Calculated properties

Q: What does DD-PBE0 on HSE06 geometries give for the F interstitial complexed with a Be-on-Si substitution (F_i–Be_Si) in 4H-silicon carbide (4H polytype, charge 0, spin 1/2, on the hexagonal site of Si, about Cs symmetry, nucleus: C with 4 Si at 1.88 to 1.89 Å, 2.87 Å from the atom with the most spin, mean of 2 alike)?
A: The carbon-13 contact hyperfine coupling is 11.4 MHz, the anisotropic ¹³C HFC A_aniso (A∥ = A_iso + 2A_aniso) is 4.30 MHz and the ∫(ρ↑ − ρ↓) dV over the atom's Voronoi cell is 0.037 electrons.

Q: What does DD-PBE0 on HSE06 geometries give for Au on C's site in C in Fd-3m (charge +1, spin 1, about C3v symmetry, nucleus: C with 4 C at 1.54 to 1.57 Å, 2.95 Å from the atom with the most spin, mean of 3 alike)?
A: The carbon-13 contact hyperfine coupling is 6.60 MHz, the anisotropic ¹³C HFC A_aniso (A∥ = A_iso + 2A_aniso) is -0.56 MHz and the ∫(ρ↑ − ρ↓) dV over the atom's Voronoi cell is 0.017 electrons.

Task: estimate the DD-PBE0 on HSE06 geometries result for a Ga-on-Hf substitution complexed with a C-on-O substitution (GaHf–CO) in ordered Hf0.5Zr0.5O2 in Pc (polar orthorhombic phase, Hf and Zr in alternate (001) planes, charge 0, spin 1/2, on the O site with 2 Hf and 1 Zr at a mean 2.11 Å, about C1 symmetry, nucleus: C with 1 O at 1.44 Å, 1 Ga at 1.90 Å and 1 Zr at 2.31 Å, part of the defect and with the most spin) (remark: this charge is never the stable one).
Answer: carbon-13 contact hyperfine coupling 88.6 MHz, anisotropic ¹³C HFC A_aniso (A∥ = A_iso + 2A_aniso) 69.4 MHz and ∫(ρ↑ − ρ↓) dV over the atom's Voronoi cell 0.753 electrons

Q: What does DD-PBE0 on HSE06 geometries give for a Mg-on-Ga substitution complexed with a C-on-O substitution (MgGa–CO) in β-gallium(III) oxide in C2/m (charge +2, spin 1/2, on the O site with 3 Ga at a mean 1.91 Å and the Ga site with 6 O at a mean 2.00 Å, about C1 symmetry, nucleus: C with 2 O at 1.37 to 1.40 Å and 1 Ga at 2.01 Å, part of the defect and with the most spin)?
A: The carbon-13 contact hyperfine coupling is 132 MHz, the anisotropic ¹³C HFC A_aniso (A∥ = A_iso + 2A_aniso) is 70.2 MHz and the ∫(ρ↑ − ρ↓) dV over the atom's Voronoi cell is 0.657 electrons.

Q: What does HSE06 give for C on As's site next to a vacancy of As in zinc-blende GaAs in F-43m (charge -1, spin 1/2, about C1 symmetry, nucleus: C with 4 Ga at 1.98 to 2.07 Å, part of the defect, 4.67 Å from the atom with the most spin) (remark: this charge is never the stable one)?
A: The carbon-13 contact hyperfine coupling is 0.08 MHz, the anisotropic ¹³C HFC A_aniso (A∥ = A_iso + 2A_aniso) is 0.31 MHz, the ∫(ρ↑ − ρ↓) dV over the atom's Voronoi cell is 0.002 electrons and the PAW-sphere p spin population of the atom is 0.001 electrons.